DFT results

Task: estimate the DFT (PBEsol) result for L21 Cu₂InY.
Answer: bulk modulus 97 GPa

Task: estimate the DFT (PBEsol) result for CuNiPd₂Ti₂Zn₂ (P-4m2, no. 115).
Answer: formation energy -0.42 eV/atom